Calculated properties

Hf3Pt12In [#123] | DFT-r2SCAN | principal EFG component Vzz at the In site 2.21 ×10²¹ V/m² | EFG asymmetry parameter η at the In site 0.00 | unsigned quadrupole coupling constant (QCC) of In 41.2 MHz | highest ν_NQR(In) 6.87 MHz
Ba3Ga2ZrO8 [P-3m1] | DFT-r2SCAN | principal EFG component Vzz at the Ga site -9.62 ×10²¹ V/m² | EFG asymmetry parameter η at the Ga site 0.00 | unsigned quadrupole coupling constant (QCC) of Ga 39.8 MHz | highest ν_NQR(Ga) 19.9 MHz | principal EFG component Vzz at the Zr site -2.67 ×10²¹ V/m² | EFG asymmetry parameter η at the Zr site 0.00
NaErS2 [#166] | DFT-r2SCAN | principal EFG component Vzz at the Na site -0.172 ×10²¹ V/m² | EFG asymmetry parameter η at the Na site 0.00 | unsigned quadrupole coupling constant (QCC) of Na 0.433 MHz | highest ν_NQR(Na) 0.217 MHz | principal EFG component Vzz at the S site -0.049 ×10²¹ V/m² | EFG asymmetry parameter η at the S site 0.00
Fe2PdI8 [C2/m] | r2SCAN+U+rVV10 | principal EFG component Vzz at the Fe site 5.84 ×10²¹ V/m² | EFG asymmetry parameter η at the Fe site 0.62
MgCd2TeO6 [#14] | DFT-r2SCAN | principal EFG component Vzz at the Te site 1.20 ×10²¹ V/m² | EFG asymmetry parameter η at the Te site 0.35
Ti8Zn2C3N3 [P-3m1] | DFT-r2SCAN | principal EFG component Vzz at the Zn site -9.58 ×10²¹ V/m² | EFG asymmetry parameter η at the Zn site 0.00 | unsigned quadrupole coupling constant (QCC) of Zn 28.3 MHz | highest ν_NQR(Zn) 8.48 MHz
Mg4In7Bi [#12] | DFT-r2SCAN | principal EFG component Vzz at the Bi site 46.9 ×10²¹ V/m² | EFG asymmetry parameter η at the Bi site 0.11 | unsigned quadrupole coupling constant (QCC) of Bi 478 MHz | highest ν_NQR(Bi) 79.7 MHz
ScAl2Ge2 [#164] | DFT-r2SCAN | principal EFG component Vzz at the Sc site -0.53 ×10²¹ V/m² | EFG asymmetry parameter η at the Sc site 0.00 | unsigned quadrupole coupling constant (QCC) of Sc 2.82 MHz | highest ν_NQR(Sc) 0.605 MHz | principal EFG component Vzz at the Al site -0.11 ×10²¹ V/m² | EFG asymmetry parameter η at the Al site 0.00
NaCm(CO3)2 [Pmc21] | DFT-r2SCAN | principal EFG component Vzz at the Na site 1.30 ×10²¹ V/m² | EFG asymmetry parameter η at the Na site 0.81 | unsigned quadrupole coupling constant (QCC) of Na 3.26 MHz | highest ν_NQR(Na) 1.80 MHz
Bi2Cu2InO4Te2 [#139] | r2SCAN+rVV10 | principal EFG component Vzz at the O site 3.45 ×10²¹ V/m² | EFG asymmetry parameter η at the O site 0.84 | unsigned quadrupole coupling constant (QCC) of O 2.14 MHz | highest ν_NQR(O) 0.580 MHz | principal EFG component Vzz at the Te site -2.79 ×10²¹ V/m² | EFG asymmetry parameter η at the Te site 0.00
RbLi2ScSb2 [P-3m1] | r2SCAN+rVV10 | principal EFG component Vzz at the Rb site -4.04 ×10²¹ V/m² | EFG asymmetry parameter η at the Rb site 0.00 | unsigned quadrupole coupling constant (QCC) of Rb 13.0 MHz | highest ν_NQR(Rb) 6.52 MHz | principal EFG component Vzz at the Li site 0.135 ×10²¹ V/m² | EFG asymmetry parameter η at the Li site 0.00
V6FeAl [#200] | DFT-r2SCAN | principal EFG component Vzz at the V site 4.21 ×10²¹ V/m² | EFG asymmetry parameter η at the V site 0.51 | unsigned quadrupole coupling constant (QCC) of V 5.30 MHz | highest ν_NQR(V) 1.10 MHz | principal EFG component Vzz at the Fe site 0.00 ×10²¹ V/m² | principal EFG component Vzz at the Al site 0.00 ×10²¹ V/m²
RbNa2AsO4 [#121] | DFT-r2SCAN | principal EFG component Vzz at the Rb site -1.14 ×10²¹ V/m² | EFG asymmetry parameter η at the Rb site 0.00 | unsigned quadrupole coupling constant (QCC) of Rb 3.66 MHz | highest ν_NQR(Rb) 1.83 MHz | principal EFG component Vzz at the Na site 1.69 ×10²¹ V/m² | EFG asymmetry parameter η at the Na site 0.00
V(CO3)2 [#15] | r2SCAN+U | principal EFG component Vzz at the V site 4.98 ×10²¹ V/m² | EFG asymmetry parameter η at the V site 0.16 | unsigned quadrupole coupling constant (QCC) of V 6.26 MHz | highest ν_NQR(V) 1.34 MHz | principal EFG component Vzz at the C site 2.42 ×10²¹ V/m² | EFG asymmetry parameter η at the C site 0.56
NbTe3 [#63] | r2SCAN+rVV10 | principal EFG component Vzz at the Nb site 0.63 ×10²¹ V/m² | EFG asymmetry parameter η at the Nb site 0.78 | unsigned quadrupole coupling constant (QCC) of Nb 4.89 MHz | highest ν_NQR(Nb) 0.774 MHz
YSc3O6 [P21/m] | DFT-r2SCAN | principal EFG component Vzz at the Y site 2.25 ×10²¹ V/m² | EFG asymmetry parameter η at the Y site 0.92